* bare amorphous Al2O3, top Al atom (originally bonded to 3 O) carrying 3 Cl (the surface has 3 H on its O atoms), 1.11 nm² cell: r²SCAN+rVV10 (remark: a state may be metastable; one patch of a glass that a learned potential made) atoms-in-molecules (AIM) Bader charge of Al 2.53 e, total ligand charge by Bader partitioning -2.49 e, outward movement of the Al atom 0.75 Å, minimum bond length of the Al atom to the surface 1.78 Å, residual coordination number of the Al atom to the surface 2
* non-crystalline AlOF, top Al atom (originally bonded to 4 F and 2 O) carrying 1 NH3, reconstructed surface, 1.39 nm² cell: r²SCAN+rVV10 (remark: a state may be metastable; one site of one small amorphous model) atoms-in-molecules (AIM) Bader charge of Al 2.61 e, total ligand charge by Bader partitioning 0.04 e, outward movement of the Al atom -0.01 Å, minimum bond length of the Al atom to the surface 1.79 Å, residual coordination number of the Al atom to the surface 5
* α-AlF<sub>3</sub>(01-12) at its sixfold-coordinated site, top Al atom (originally bonded to 6 F) carrying 2 dmae (the surface has 2 F fewer; dmae = 2-dimethylaminoethoxide), 1.92 nm² surface cell: r²SCAN+rVV10 (remark: crowded by its periodic images) atoms-in-molecules (AIM) Bader charge of Al 2.64 e, total ligand charge by Bader partitioning -1.58 e, outward movement of the Al atom -0.07 Å, minimum bond length of the Al atom to the surface 1.85 Å, residual coordination number of the Al atom to the surface 4